Simulation summary

HfZrTi2O8 (Cm), +3.38% shear strain between [010] and [100]
functional: DFT-PBEsol
mean electron mass: 2.11 electron masses